NbRhBa2O6 [P63/mmc], evaluated at temperature T = 600 K / r2SCAN / lattice thermal conductivity κL 2.5 W/(m K) / κ_lat without phonon-isotope scattering 2.5 W/(m K) / polycrystalline lattice thermal conductivity (100 nm grain size) 2.1 W/(m K) / thermal diffusivity due to phonons 0.89 mm²/s / CV 2.83 MJ/(m³ K) / heat-capacity-weighted relative anharmonic linewidth (% of phonon frequency) 3.5
SrGeOS [Pbcm], evaluated at temperature T = 600 K / r2SCAN / lattice thermal conductivity κL 2.6 W/(m K) / κ_lat without phonon-isotope scattering 2.6 W/(m K) / polycrystalline lattice thermal conductivity (100 nm grain size) 2.0 W/(m K) / thermal diffusivity due to phonons 1.4 mm²/s / CV 1.84 MJ/(m³ K) / heat-capacity-weighted relative anharmonic linewidth (% of phonon frequency) 4.6